{"compound": "Cu3Au-type VIr₃", "system": "Mg atom occupying a vanadium lattice site, with 25% magnesium", "method": "r2SCAN+SOC", "electronic DOS in a window of about ±0.4 eV centered on the Fermi energy [states/eV per atom]": 0.685}
{"compound": "ZrPt₂Si₂", "space_group": "P4/nmm, tetragonal", "system": "neutral native Si interstitial, 40-atom supercell", "method": "hybrid DFT (HSE06)", "electronic DOS in a window of about ±0.4 eV centered on the Fermi energy [states/eV per atom]": 0.317}
{"compound": "alpha-Pt₂Si", "system": "Sb atom occupying a Pt lattice site, 1 in every 16 substituted", "method": "mBEEF", "electronic DOS in a window of about ±0.4 eV centered on the Fermi energy [states/eV per atom]": 0.363}
{"compound": "HfTi₃C₂", "space_group": "P3̄m1, trigonal", "system": "neutral Ti monovacancy, 36-atom supercell", "method": "DFT (PBEsol)", "electronic DOS in a window of about ±0.4 eV centered on the Fermi energy [states/eV per atom]": 0.808}
{"compound": "V₆AlGe", "space_group": "Pm3̄, cubic", "system": "Ga atom occupying a Ge lattice site, 1 in every 4 substituted", "method": "DFT (PBEsol)", "electronic DOS in a window of about ±0.4 eV centered on the Fermi energy [states/eV per atom]": 1.393, "net spin magnetic moment per cell [Bohr magnetons]": 0.021, "maximum local spin moment [Bohr magnetons]": 0.001}
{"compound": "Zr₂TiMnS₆", "space_group": "R3, rhombohedral", "system": "Co atom occupying a Mn lattice site, 1 in every 4 substituted", "method": "DFT (r2SCAN)", "remark": "doubtful", "electronic DOS in a window of about ±0.4 eV centered on the Fermi energy [states/eV per atom]": 0.382, "degree of spin polarisation around E_F [%]": -20.73, "net spin magnetic moment per cell [Bohr magnetons]": 15.44, "maximum local spin moment [Bohr magnetons]": 4.098}
{"compound": "ZrPtPd₂", "space_group": "P4/mmm, tetragonal", "method": "optB88-vdW", "remark": "doubtful: the average over energy may be far from the value at the Fermi level itself, and can even change the other way", "electronic DOS in a window of about ±0.4 eV centered on the Fermi energy [states/eV per atom]": 0.509}
{"compound": "NbWMoS₆", "space_group": "P3m1, trigonal", "system": "vanadium atom occupying a Nb lattice site, 1 in every 4 substituted", "method": "rVV10", "electronic DOS in a window of about ±0.4 eV centered on the Fermi energy [states/eV per atom]": 0.229, "degree of spin polarisation around E_F [%]": -7.19, "net spin magnetic moment per cell [Bohr magnetons]": 1.995, "maximum local spin moment [Bohr magnetons]": 0.952}
{"compound": "Co₄CuAl₅", "space_group": "P4/mmm, tetragonal", "system": "Sn atom occupying an Al lattice site (site 1 of 3), with 20% tin", "method": "BEEF-vdW", "electronic DOS in a window of about ±0.4 eV centered on the Fermi energy [states/eV per atom]": 0.524}
{"compound": "HfZr3Sb2P2", "space_group": "P3m1", "system": "neutral Hf-on-Sb antisite (next to 3 Hf and 3 Zr), 32-atom cell", "method": "hybrid DFT (HSE06)", "electronic DOS in a window of about ±0.4 eV centered on the Fermi energy [states/eV per atom]": 0.403}
{"compound": "Ti2TaSi6", "space_group": "C222", "method": "rev-vdW-DF2", "electronic DOS in a window of about ±0.4 eV centered on the Fermi energy [states/eV per atom]": 0.317}
{"compound": "ScNbSi", "space_group": "I4/mmm, tetragonal", "method": "r2SCAN+rVV10", "electronic DOS in a window of about ±0.4 eV centered on the Fermi energy [states/eV per atom]": 0.840}